DFT results

1. tetragonal TiNbCr2C2 (P4mm), on the lattice of TiWCr2C2: DFT-PBEsol mean distance to the nearest neighbour 1.989 Å, mean distance from the Nb site to its 5 nearest neighbours 2.137 Å